Computed values

Ge(100)-(2×1), with one H on each dimer atom, band of the rock of CH3 bonded to C (mixed with the rock of CH3 bonded to N; C-C stretch of CH3 bonded to C; the highest in wavenumber of 3 such; 2 modes per cell) at the reacting site after the step Ge-H* + Hf(NEtMe)4 → Ge-Hf(NEtMe)3* + HNEtMe, 1.3 nm² cell | r²SCAN+rVV10 (remark: not checked against measurements; the product may have lower forms) | absolute IR intensity A per cell (E-field perpendicular to the surface): 0.1 km/mol
C (carbon) (Fd-3m), interstitial carbon (C_i), spin-polarized, total moment 1 μB at charge state -1 and 0 μB at charge state -2, not the lowest-energy structure but a metastable one at charge state -2 | DD-r²SCAN (remark: one charge would lose its carrier to a band; such values missed their lab check) | photoluminescence linewidth at 0 K for recombination of a valence-band hole with the defect in charge state -2: 0.18 eV
interstitial Pt in a-SiN:H with 20 at.% H, Fermi level at the middle of the band gap | DD-PBE0 on r²SCAN geometries (remark: not checked against measurements; the glass is a bond-switching model) | energetically favored charge state: 0.00 e
[Co(C2HO4)(H2O)5]²⁺(aq), octahedral, singlet, ligand bound by 1 carboxyl O, protonated at carboxyl O; ligand, in any protonation state: oxalate | B3LYP-D4/C-PCM with 12 explicit outer waters (remark: a structure keeps a stray imaginary mode) | ⟨r(Co–O_carboxyl)⟩: 1.906 Å | average Co–OH₂ bond length: 1.922 Å | count of donated hydrogen bonds to outer-sphere water: 10 | number of hydrogen bonds accepted from outer-sphere water molecules: 3
splitting of the cyclic adsorbate CH(O)CHCHCHCHCH into adsorbed C6H6 and one oxygen adatom on the (100) face of rhodium | r²SCAN+rVV10//rev-vdW-DF2 (remark: not checked against measurements) | reaction energy with each species adsorbed separately: -1.25 eV
zinc-blende ZnSe (F-43m), Li on Zn's site next to a vacancy of Se, charge -1 | r2SCAN meta-GGA (remark: the vacancy's electrons may be shared out unevenly) | avg. Bader charge (3 Zn sites, 2.6 Å from defect center): 0.53 e | avg. Bader charge (3 Se sites, 3.1 Å from defect center): -0.92 e | avg. Bader charge (6 Se sites, 4.0 Å from defect center): -0.81 e | avg. Bader charge (5 Zn sites, 4.2 Å from defect center): 0.79 e | avg. Bader charge (3 Se sites, 5.0 Å from defect center): -0.80 e
bimolecular gas-phase exchange AlH(CH3)Cl + SiH4 → AlH2Cl + SiH3CH3 | transition-state theory with Eckart tunneling on CCSD(T)//ωB97X-D3(BJ) (remark: not checked against measurements) | log10(k∞/cm³ molecule⁻¹ s⁻¹) at 100 °C: -29.3 | log10(k∞/cm³ molecule⁻¹ s⁻¹) at 200 °C: -26.0 | log10(k∞/cm³ molecule⁻¹ s⁻¹) at 300 °C: -23.9 | log10(k∞/cm³ molecule⁻¹ s⁻¹) at 400 °C: -22.3
Rh interstitial in hydrogenated amorphous silicon (a-Si:H, 10 at.% H), charge state +1, EF at midgap, averaged over the lowest-energy site of each cell | r²SCAN+rVV10 on r²SCAN geometries (remark: not checked against measurements; a learned potential made the glass; the glass settled further in some cells) | heat of solution relative to bulk Rh: -1.38 eV | solution energy (atomic Rh reference): -7.17 eV
O-covered RuAl(110) at a coverage of 4.0 O atoms/nm², starting from the clean surface, surface unit cell of 1.00 nm² | rev-vdW-DF2//r²SCAN+rVV10 (remark: a rebuilt layer, which a real surface needn't reach; r2SCAN+rVV10 missed its lab check on level shifts; r2SCAN+rVV10's magnetism here may be an artefact) | WF: 4.82 eV | work function change relative to the unmodified surface: -0.11 eV
reaction MoHCp(CO)3* + O* → MoH(cyclo[CCHCHCHCH])(CO)3* + OH* on Mo(110) precovered with 11.4 O per nm², 1.75 nm² surface supercell | r²SCAN+rVV10//rev-vdW-DF2 (remark: the same calculation in rev-vdW-DF2 missed its lab check on clean surfaces' barriers; the layer has a lower arrangement that the search missed; the barrier may be far too high, as the path may not begin at the reactant's lowest pose; the layer rearranges into a higher form than its reference, and a lower one may exist; the clean surface's cell may differ in width) | change in transition-state energy from the clean surface, with both energies relative to the gas: 2.78 eV
amorphous In-Ga oxide (In:Ga = 2:1), In atom (bonded to 6 O; 3.89 Å from the defect) at an O vacancy (charge +2; the missing O was bonded to 4 In; nearest metals In at 1.8 Å, In at 2.3 Å, In at 2.5 Å, In at 2.8 Å and Ga at 3.5 Å) | HSE06 on r²SCAN geometries (remark: such values missed their lab check, which had only other elements; a learned potential made the glass; includes a lasting rearrangement of the glass) | ¹¹⁵In NMR quadrupolar coupling parameter C_Q: 197 MHz
InGaZnO4 (IGZO) (P2/m), tungsten–zinc complex (WIn–ZnGa), with an ordered cation distribution, In sublattice site surrounded by 6 O at 2.19 Å on average, net spin moment 0 μB when the charge is +2 and 1 μB when it is +1 | r2SCAN meta-GGA (remark: such values missed their lab check) | Franck–Condon shift dFC in charge state +2, from the geometry of charge state +1: 0.94 eV | S (q = +2, from the q = +1 geometry): 44 | effective vibrational energy ħΩ of the charge +2 state along the +2/+1 configuration coordinate: 17 meV | effective vibrational energy ħΩ of the charge +1 state along the +2/+1 configuration coordinate: 16 meV | photoluminescence linewidth at 0 K for recombination of a valence-band hole with the defect in charge state +1: 0.35 eV